Computed values

r2SCAN ΔSCF on HSE06 geometries run on amorphous Al2O3 film on amorphous InGaZnO4, O atom (bonded to 1 Ga at 1.80 Å, 1 In at 2.07 Å and 1 Zn at 2.16 Å; 4.2 Å from the defect's centre; 5.0 Å into the amorphous InGaZnO4 from the interface) at C on O's site with added H (charge +7; 2.8 Å into the amorphous InGaZnO4 from the interface) in a stack (remark: atoms' shifts narrowly missed their lab check; one small model of the interface; includes a wider rearrangement of the stack; an unsure alignment; atoms move off their sites) finished: core-level O 1s binding-energy shift (relative to the mean line inside the amorphous InGaZnO4 without the defect) = 0.66 eV
r2SCAN ΔSCF run on amorphous oxide with a metal composition of In:Ga:Zn = 5:1:6, O atom (of a hydroxyl; neighbours In at 2.26 Å (which has 6 O), In at 2.37 Å (6 O), In at 2.39 Å (5 O); H at 0.973 Å; 0.97 Å from the defect) at interstitial H (charge -1; as a hydroxyl; nearest metals Zn at 2.6 Å, In at 2.7 Å, Ga at 2.8 Å, In at 2.9 Å and In at 2.9 Å) (remark: a learned potential made the glass; it may ionize in a larger cell; metals trap two of the electrons, and in HSE06 such forms are almost never as stable as charge +1; without the cell's charged background, about 0.2 eV higher per unit of positive charge) finished: core-level O 1s binding-energy shift (relative to its element's mean in the defect-free film) = 0.84 eV
r2SCAN ΔSCF on r2SCAN+rVV10 geometries run on bare W(110), O atom (in C4H10O2P; bonded to H and P, and to W of the surface) of reacted BuPO3H2 (split into C4H10O2P (on W) and OH (on W)), coverage 0.67 per nm² (remark: not checked against measurements; other products may be lower) finished: core-level O 1s binding-energy shift (relative to O bonded to H and P in gaseous BuPO3H2, after adding the adsorbate-free surface's work function) = -1.52 eV, initial-state part of the O 1s shift (relative to O bonded to H and P in gaseous BuPO3H2, after adding the adsorbate-free surface's work function) = 1.66 eV, final-state (screening) part of the O 1s shift (relative to O bonded to H and P in gaseous BuPO3H2, after adding the adsorbate-free surface's work function) = -3.18 eV
r2SCAN ΔSCF on HSE06 geometries run on monoclinic HfO2(001) on amorphous SiO2, O atom (bonded to 1 H at 0.98 Å, 1 Si at 1.67 Å and 1 Hf at 2.39 Å; bonded to the added H; 0.8 Å into the amorphous SiO2 from the interface) at interstitial H (charge +1; 1.7 Å into the amorphous SiO2 from the interface) in a stack (remark: atoms' shifts narrowly missed their lab check; one small model of the interface; includes this model's interface dipole) finished: core-level O 1s binding-energy shift (relative to the mean line inside the monoclinic HfO2 without the defect) = 3.42 eV
PBEsol ΔSCF on r2SCAN geometries run on bixbyite In2O3 (Ia-3, cubic), Mo_In-O_i, charge +1, on the In site with 6 O at 2.13 to 2.23 Å, atom: O with 1 Mo at 1.92 Å and 3 In at 2.27 to 2.38 Å, 1.9 Å from the defect (remark: such values missed their lab check) finished: core-level O 1s binding-energy shift (relative to the perfect crystal) = 0.80 eV
PBEsol ΔSCF on HSE06 geometries run on amorphous Al2O3 film on amorphous InGa3Zn2O8, O atom (bonded to 4 Al at 1.89 to 2.13 Å; 2.6 Å from the defect's centre; 1.9 Å into the amorphous Al2O3 from the interface) at an O vacancy (charge 0; 1.9 Å into the amorphous Al2O3 from the interface) in a stack (remark: atoms' shifts narrowly missed their lab check; one small model of the interface) finished: core-level O 1s binding-energy shift (relative to the same atom without the defect) = 0.61 eV, initial-state part of the O 1s shift (relative to the same atom without the defect) = 0.69 eV, final-state (screening) part of the O 1s shift (relative to the same atom without the defect) = -0.08 eV
r2SCAN ΔSCF on r2SCAN+rVV10 geometries run on bare (111)-oriented platinum surface, O atom (bonded to O, and to Pt of the surface) of intact adsorbed O2, coverage 0.94 per nm² (remark: not checked against measurements) finished: core-level O 1s binding-energy shift (relative to O bonded to 2 H in gaseous H2O, after adding the adsorbate-free surface's work function) = -3.57 eV, initial-state part of the O 1s shift (relative to O bonded to 2 H in gaseous H2O, after adding the adsorbate-free surface's work function) = 2.77 eV, final-state (screening) part of the O 1s shift (relative to O bonded to 2 H in gaseous H2O, after adding the adsorbate-free surface's work function) = -6.34 eV
r2SCAN ΔSCF on HSE06 geometries run on amorphous Al2O3 film on amorphous SiO2, O atom (bonded to 3 Al at 1.73 to 1.88 Å; 3.7 Å from the defect's centre; 5.4 Å into the amorphous Al2O3 from the other interface) at an O vacancy (charge 0; 4.4 Å into the amorphous Al2O3 from the interface) in a stack (remark: atoms' shifts narrowly missed their lab check; one small model of the interface; includes a wider rearrangement of the stack; atoms move off their sites) finished: core-level O 1s binding-energy shift (relative to the mean line inside the amorphous Al2O3 without the defect) = -0.39 eV
HSE06 ΔSCF run on model structure 2 for the SiO2-on-Si(111) system, O atom (bonded to 1 Si at 1.55 Å; 0.0 Å from the defect's centre; 0.8 Å into the amorphous SiO2 from the interface) at an O dangling bond (backed by one Si) (charge -1; 0.8 Å into the amorphous SiO2 from the interface) in a stack (remark: atoms' shifts narrowly missed their lab check; one small model of the interface) finished: core-level O 1s binding-energy shift (relative to the mean line inside the amorphous SiO2 without the defect) = -5.48 eV
HSE06 ΔSCF run on amorphous ZrO2 film on amorphous Al2O3, O atom (bonded to 3 Zr at 2.09 to 2.21 Å; 2.5 Å from the defect's centre; 2.7 Å into the amorphous ZrO2 from the interface) at an O vacancy (charge -2; 4.2 Å into the amorphous ZrO2 from the interface) in a stack (remark: atoms' shifts narrowly missed their lab check; one small model of the interface) finished: core-level O 1s binding-energy shift (relative to the mean line inside the amorphous ZrO2 without the defect) = -0.64 eV
PBEsol ΔSCF on r2SCAN+rVV10 geometries run on bare (111)-oriented copper surface, O atom (in CO; bonded to C) of the adsorbed product of the step CoCp(CO)2 → Co(C5H5)(CO)* + CO*, coverage 1.14 per nm² (remark: not checked against measurements; not fully relaxed in its magnetic state; the product may have lower forms) finished: core-level O 1s binding-energy shift (relative to O bonded to C in gaseous CoCp(CO)2, after adding the adsorbate-free surface's work function) = -2.68 eV
r2SCAN ΔSCF run on a-InGaO (In:Ga = 1:1), O atom (neighbours Ga at 1.89 Å (which has 4 O), Ga at 1.93 Å (4 O), Ga at 1.94 Å (4 O); 2.34 Å from the defect) at an O vacancy (charge 0; the missing O was bonded to 2 In and 2 Ga; nearest metals In at 2.0 Å, Ga at 2.0 Å, Ga at 2.4 Å, In at 2.9 Å and In at 3.4 Å) (remark: not checked against measurements; a learned potential made the glass) finished: core-level O 1s binding-energy shift (relative to its element's mean in the defect-free film) = 0.98 eV
LAK ΔSCF on r2SCAN geometries run on amorphous oxide with a metal composition of In:Ga:Zn = 2:3:1, O atom (neighbours Ga at 1.81 Å (which has 4 O), Ga at 1.86 Å (4 O), In at 2.12 Å (6 O); 2.06 Å from the defect) at an O vacancy (charge +2; the missing O was bonded to 1 In and 2 Ga; nearest metals Ga at 2.3 Å, Ga at 2.4 Å, In at 2.6 Å, Zn at 2.8 Å and Ga at 3.1 Å) (remark: not checked against measurements; a learned potential made the glass; includes a lasting rearrangement of the glass; without the cell's charged background, about 0.2 eV higher per unit of positive charge) finished: core-level O 1s binding-energy shift (relative to its element's mean in the defect-free film) = 0.61 eV
HSE06 ΔSCF on r2SCAN geometries run on cubic Sc2O3 (Ia-3, cubic), V_O-V_Sc, charge -3, on the Sc site with 6 O at 2.12 Å, atom: O with 3 Sc at 1.97 to 2.08 Å, 2.4 Å from the defect (remark: such values missed their lab check) finished: core-level O 1s binding-energy shift (relative to the perfect crystal) = -1.50 eV
r2SCAN ΔSCF run on a-GaZnO (Ga:Zn = 5:1), O atom (of a hydroxyl; neighbours Ga at 1.86 Å (which has 4 O), Ga at 2.04 Å (5 O); H at 1.007 Å; 1.01 Å from the defect) at interstitial H (charge +1; as a hydroxyl; nearest metals Ga at 2.3 Å, Ga at 2.5 Å, Zn at 2.6 Å, Ga at 2.6 Å and Zn at 3.1 Å) (remark: a learned potential made the glass; without the cell's charged background, about 0.2 eV higher per unit of positive charge) finished: core-level O 1s binding-energy shift (relative to its element's mean in the defect-free film) = 0.91 eV
r2SCAN ΔSCF run on amorphous oxide with a metal composition of In:Ga:Zn = 1:3:6, O atom (neighbours Ga at 1.80 Å (which has 4 O), Zn at 1.92 Å (4 O), Zn at 1.94 Å (2 O); 3.05 Å from the defect) at an O vacancy holding one H (charge -1; as H on metal; the missing O was bonded to 1 Ga and 3 Zn; nearest metals Zn at 1.5 Å, Ga at 1.7 Å, Zn at 2.0 Å, Zn at 2.3 Å and Ga at 3.5 Å) (remark: not checked against measurements; a learned potential made the glass; metals trap two of the electrons, and in HSE06 such forms are almost never as stable as charge +1; without the cell's charged background, about 0.2 eV higher per unit of positive charge) finished: core-level O 1s binding-energy shift (relative to its element's mean in the defect-free film) = -0.47 eV